compound, symmetry, method, result
orthorhombic Al-Mo compound AlMo3, Immm, EAM (force field), bulk modulus 168 GPa
tetragonal Mn-Cd-Ni compound MnCdNi2, I4/mmm, LDA, bulk modulus 177 GPa
rhombohedral Pd-Co-Sn compound PdCo2Sn4, R-3m, PBEsol, density of states within about 0.2 eV of the Fermi level 0.590 states/eV per atom
hexagonal Ce-Pd-Zn compound CePd2Zn3, P6/mmm, r2SCAN, density of states within about 0.4 eV of the Fermi level 1.074 states/eV per atom; spin polarisation near the Fermi level 50.61 %; largest spin moment on one atom 0.940 μB